Calculated properties

formula & symmetry & method & volume [Å³/atom] \\
\hline
Sc$_{4}$OSe$_{3}$ & Cmmm, no. 65 & PBEsol & 17.5 \\
Ag$_{2}$Ta & Cmcm, no. 63 & EAM (force field) & 17.7 \\
CdLiKO$_{2}$ & P3m1, no. 156 & PBEsol & 14.3 \\
La2Pt2IBr & C2/m & r2SCAN+D3(BJ) & 31.1 \\